We ran r²SCAN+rVV10 on lanthanum titanium antimonide (La3TiSb5) (#193) (remark: without LO-TO splitting) and found that its top optical phonon is 224 cm⁻¹.
When BaCl2O8 (#70) is calculated with r2SCAN (remark: without LO-TO splitting), the top optical phonon is 1207 cm⁻¹.